First-principles data

| compound | space group | case | functional | remark | result |
|---|---|---|---|---|---|
| Cr₃GeN | P-42₁m, No. 113 | - | r2SCAN | - | magnetic moment 0.00 μB per atom |
| AlHg₂CuSe₄(102) surface | I-42m, No. 121 | against: water | r2SCAN+rVV10 | - | semilocal ionisation energy 5.35 eV; semilocal electron affinity 5.15 eV |
| SnMgCu₂Te₄ | I-42m, No. 121 | phosphorus interstitial defect (Pᵢ) | r2SCAN+rVV10, against HSE06's band edges | - | defect's donor level, below the conduction-band bottom 0.44 eV; defect's acceptor level, above the valence-band top 0.50 eV; defect's deepest level, from the nearer band edge 0.44 eV |
| InBa₄SbO₈ | Cmmm, No. 65 | - | PBEsol | - | bulk modulus 105 GPa |
| MgBa₂AsP | C2/m, No. 12 | - | HSE06 | - | computed band gap 1.30 eV |
| SiBr₂Cl₂ (silicon dibromide dichloride) | C2/c, No. 15 | (11-1)-oriented surface | r2SCAN+rVV10 | - | surface energy 0.09 J/m² |
| rocksalt yttrium monobismuthide | Fm-3m, No. 225 | helium interstitial defect (Heᵢ) | r2SCAN | in a cell of 16 atoms | binding energy of one added He atom -1.55 eV; volume that one added He atom takes up 9.1 Å³ |
| β-cadmium diphosphide | P4₃2₁2, No. 96 | sodium interstitial defect (Naᵢ) | a hydrogen-like model (on r2SCAN's band mass) | a hydrogen-like estimate | defect's donor level by DD-RSH-CAM, below the conduction-band bottom 0.06 eV; defect's deepest level by DD-RSH-CAM, from the nearer band edge 0.06 eV |